Simulation summary

When the 36 Zn atoms in amorphous InGaZnO_x (In/Ga/Zn molar ratio 5/1/6) (pristine structure from quench run 5) is calculated with r2SCAN meta-GGA (remark: not checked against measurements; a learned potential made the glass), the initial-state Zn 1s core-electron binding energy (CEBE) relative to the mean of all Zn atoms, averaged across the 3 with bonds to 3 O is 0.57 eV, the initial-state Zn 1s core-electron binding energy (CEBE) relative to the mean of all Zn atoms, averaged across the 22 with bonds to 4 O is -0.01 eV and the initial-state Zn 1s core-electron binding energy (CEBE) relative to the mean of all Zn atoms, averaged across the 11 with bonds to 5 O is -0.13 eV.